At the r2SCAN meta-GGA level, the (001) UAsS surface [P4/nmm, no. 129] (7.9 Å thick film) shows a density of states within about 0.2 eV of the Fermi level of 0.713 states/eV per atom, a spin polarisation near the Fermi level of 83.69 % and a largest spin moment on one atom of 2.540 μB.
According to DFT-LDA, the (101) Al₂Ru₃Ti surface [P4/mmm, no. 123] (11.4 Å thick film) has a density of states within about 0.2 eV of the Fermi level of 0.633 states/eV per atom.
At the DFT (PBEsol) level, the (11-20) surface of Nb2WCN2 [P-6m2] (7.3 Å film) shows a density of states within about 0.2 eV of the Fermi level of 0.577 states/eV per atom.
At the vdW-DF2 level, V₂Nb₂C₃ [C2/m, no. 12] shows a density of states within about 0.2 eV of the Fermi level of 0.547 states/eV per atom.